{"formula": "amorphous indium silicon oxide (In:Si = 14:1 in atomic ratio) with interstitial hydrogen", "case": "number of atoms: 152, sample index: 4", "xc": "r2SCAN", "remark": "a learned potential made the glass; not checked against measurements; the RPA puts such levels lower in energy", "position of the (+1/-1) defect level below the bottom of the conduction band (energetically most favourable site for each charge, hydride centres only at -1) [eV]": -1.56}
{"formula": "ferroelectric LiNbO3", "sg": "R3c", "case": "Zn on Li's site", "xc": "HSE06", "remark": "the host's gap is unsure; this method missed its lab check", "charge-state transition level (0/+1) under the CBM [eV]": 0.42}
{"formula": "substitutional Cl on the O site in amorphous Ga-Zn-O (Ga:Zn = 1:5)", "case": "O site originally coordinated by four Zn atoms at 1.82, 2.05, 2.12 and 2.18 Å", "xc": "HSE06", "remark": "a learned potential made the glass; not checked against measurements; one site in one model; one of its charges may have a lower form; includes a lasting rearrangement of the glass; in a larger cell the conduction band may take its electrons", "charge-state transition level (-1/+1) under the CBM [eV]": -0.68}
{"formula": "A-lanthana", "case": "Ti substituting for La (Ti_La)", "xc": "DD-RSH-CAM", "remark": "less sure for a partly filled d or f shell; r2SCAN misplaces the host's 4f levels; a charge may not be stable; an unsure finite-size correction; the host's gap may be too wide; this method missed its lab check", "charge-state transition level (-5/-4) under the CBM [eV]": 0.21}
{"formula": "a-InGaZnO4 containing one V_O", "case": "site average", "xc": "DD-PBE0", "remark": "a learned potential made the glass; not checked against measurements; some of its traps are shallow in r2SCAN, and may ionise in a larger cell", "charge-state transition level (0/+2) under the CBM [eV]": 0.24, "energy separation EC − ET for the +2/0 transition, each charge state having made any downhill hop [eV]": 0.13}
{"formula": "N_O in amorphous In-Ga-Zn-O (In:Ga:Zn = 2:2:1)", "case": "at the oxygen site bound to gallium at 1.86 and 1.92 Å and to indium at 2.17 Å before defect formation", "xc": "r2SCAN", "remark": "a learned potential made the glass; not checked against measurements, and a related check on crystals missed; a single hole may be bound too weakly; one site in one model", "charge-state transition level (0/+1) under the CBM [eV]": 0.69, "charge-state transition level (0/+1) referenced to the VBM [eV]": 0.70}
{"formula": "interstitial O in a non-crystalline In-Ga-Zn mixed oxide (In:Ga:Zn = 1:1:4 by moles of metal)", "case": "where, in charge state 0, a peroxide bond joins an O lying 2.00 Å from Zn and 2.20 Å from In to an O lying 1.97 and 1.99 Å from two Zn atoms", "xc": "HISS", "remark": "a learned potential made the glass; not checked against measurements, and a related check on crystals missed; one site in one model; includes a lasting rearrangement of the glass", "charge-state transition level (-2/0) under the CBM [eV]": 1.36, "charge-state transition level (-2/0) referenced to the VBM [eV]": 1.94}
{"formula": "substitutional N on the O site in amorphous Ga-Zn-O (Ga:Zn = 2:1)", "case": "site average", "xc": "DD-PBE0", "remark": "a learned potential made the glass; not checked against measurements, and a related check on crystals missed", "charge-state transition level (-1/+1) under the CBM [eV]": 2.01, "charge-state transition level (-1/+1) referenced to the VBM [eV]": 2.42}
{"formula": "Cl_O in amorphous In-Ga-Zn-O (In:Ga:Zn = 1:4:1)", "case": "site average", "xc": "HSE06", "remark": "a learned potential made the glass; not checked against measurements; some of its traps are shallow in r2SCAN, and may ionise in a larger cell", "charge-state transition level (-1/+1) under the CBM [eV]": -0.48}
{"formula": "substitutional F on the O site in amorphous Ga-Zn-O (Ga:Zn = 1:2)", "case": "site average", "xc": "DD-PBE0", "remark": "a learned potential made the glass; not checked against measurements; some of its traps are shallow in r2SCAN, and may ionise in a larger cell", "charge-state transition level (-1/+1) under the CBM [eV]": 0.11}
{"formula": "interstitial H in a non-crystalline In-Si-Zn mixed oxide (In:Si:Zn = 3:1:2 by moles of metal)", "case": "mean value over samples", "xc": "HSE06", "remark": "a learned potential made the glass; not checked against measurements; the RPA puts such levels lower in energy", "position of the (+1/-1) defect level below the bottom of the conduction band (energetically most favourable site for each charge, hydride centres only at -1) [eV]": -0.73}
{"formula": "interstitial O2 molecule in a-InZnO with In:Zn = 1:3", "case": "at a site beside a void where it rests at charge 0 as a triplet O2 molecule, with O bonded to Zn at 2.45 Å, In at 2.46 Å, and O bonded to Zn at 2.34 Å", "xc": "HISS", "remark": "a learned potential made the glass; not checked against measurements, and a related check on crystals missed; one site in one model", "charge-state transition level (-2/-1) under the CBM [eV]": 0.66}